H-covered Ge(110) with one adatom bound to each topmost Ge, etch step (*Ge)(*GeH)Ge(OH)2 + H2O(g) + H2O(g) → (*GeH)Ge(OH)3 + *GeH + H2O(g) (H2O breaking the Ge-Ge back bond, with a second H2O as the proton's relay; once the site has reacted with 1 H2O), 1.36 nm² slab model by r2SCAN+rVV10 => r(Ge–O) (newly formed bond, product) 1.78 angstrom, r(Ge–H) (newly formed bond, product) 1.53 angstrom